Q: What does r2SCAN+DMFT on the frontier bands at 600 K, paramagnetic give for RbCr4O8 (I4/m)?
A: The E_g (paramagnetic, frontier-band DMFT) is 0.0 eV and the long-lived local moment from DMFT on the frontier bands is 2.2 μB.

Q: What does r2SCAN+DMFT on the frontier bands at 600 K, paramagnetic give for Ca2 O3 V1 (P-3m1)?
A: The E_g (paramagnetic, frontier-band DMFT) is 4.21 eV and the long-lived local moment from DMFT on the frontier bands is 3 μB.

Q: What does r2SCAN+DMFT on the frontier bands at 600 K, paramagnetic give for ScCrO3 (Pnma)?
A: The E_g (paramagnetic, frontier-band DMFT) is 3.78 eV and the long-lived local moment from DMFT on the frontier bands is 3 μB.

Task: estimate the r2SCAN+DMFT on the frontier bands at 600 K, paramagnetic result for O4 V1 Zr1 (P2/c).
Answer: E_g (paramagnetic, frontier-band DMFT) 2.02 eV and long-lived local moment from DMFT on the frontier bands 1 μB

Q: What does r2SCAN+DMFT on the frontier bands at 600 K, paramagnetic give for AlVO3 (P-1) (bands: r2scan, kelvin: 600)?
A: The E_g (paramagnetic, frontier-band DMFT) is 3.25 eV and the long-lived local moment from DMFT on the frontier bands is 2 μB.